First-principles data

formula; case; method; remark; result
MoO2(C2H4)Br(a) → MoO2Br(a) + C2H4(a) on the molybdenum (110) surface; -; rev-vdW-DF2; this method puts whole depositions too far uphill; reaction energy E_rxn, non-interacting separate adsorbates -0.15 eV
amorphous ZrO2 layer between (001)-oriented TiN electrodes with an additional 5.2 oxygen atoms per square nanometre; "Zr atom (bonded to 7 O at 2.02 to 2.43 Å; 3.3 Å into the amorphous ZrO2 from the electrode's outer plane) in a stack"; PBEsol ΔSCF on r2SCAN geometries; "atoms' shifts narrowly missed their lab check; one small model of the interface; a final state screened by an electron from the metal, up to 1 eV under the poorly screened one; the shift's zero is unsure by a few tenths of an eV"; "Zr 3d binding energy shift relative to the average in amorphous ZrO2 at 3 to 5.5 Å from the metal 0.13 eV; initial-state Zr 3d core-level BE shift (zero at the mean line 3–5.5 Å from the metal in amorphous ZrO2) 0.32 eV; Zr 3d binding-energy shift due to final-state effects (reference: average line in amorphous ZrO2, 3 to 5.5 Å from the metal) -0.19 eV"
corundum (Al2O3); gadolinium-for-aluminum substitution (Gd(Al)), uncharged defects at 1E20/cm3, mean over crystal directions; r2SCAN + T-matrix and Boltzmann transport; "this method missed its lab check; may not be converged in the phonon mesh"; "κL (300 K, defect mass perturbation only) 28.6 W/(m K); phonon thermal conductivity at 300 K with defect-induced force-constant changes but no mass difference 30.6 W/(m K)"
monoclinic Ga2O3; hydrogen interstitial (H(i)), charge +1, atom: O with 1 H at 1.07 Å, 3 Ga at 1.93 to 2.12 Å and 1 O at 2.46 Å, 1.1 Å from the defect; r²SCAN; -; "ground-state Bader charge of O -1.32 e; Bader charge difference Δq of O (defective minus pristine crystal) -0.02 e"
chromium-doped tetragonal HfO2 (space group P42/nmc) with Cr on 6.25% of its cation sites and compensating vacancies on 1.56% of its O sites; σ = 0, single SQS configuration, Hf30Cr2O63; HSE; "not checked against measurements; the tetragonal cell is distorted, and is tetragonal only on average"; "smallest of the three pseudocubic lattice parameters 5.063 Å; intermediate pseudo-cubic cell parameter 5.080 Å; longest pseudocubic lattice parameter 5.229 Å"
a 6-atom Co cluster on bare WC(0001), ending in W; unreacted with the surface; RPBE; "the same calculation in r2SCAN+rVV10 missed its lab check; a larger cell may hold a lower, longer shape"; energy of the heaped or upright form less the flat-lying form 1.19 eV
the aqueous oxidation of the Si-H bond of Si(SiH3)3-H (a cluster model of silicon) by H2O2 with HF; 3 further explicit waters, etchant at 1 mol/L, its parts already together, one-step oxidation; ωB97M-V/C-PCM//B3LYP-D4; "this method missed its lab check; B3LYP-D4 and ωB97M-V disagree, so the saddle may be misplaced; probably too high, as this functional overestimates saddles with a long O-O bond"; "Gibbs energy of activation at 25 °C taken as the largest increase from the reactants or any preceding minimum 168.7 kJ/mol; log10 of the pseudo-first-order Eyring rate constant per bond in s⁻¹ at 25 °C and 1 mol/L preassociated etchant -16.8"
gaseous Zn(NHtBu)2⁺; doublet, cation of: bis(tert-butylamido)zinc; ωB97X-D3(BJ); -; zero-point energy correction 7.520 eV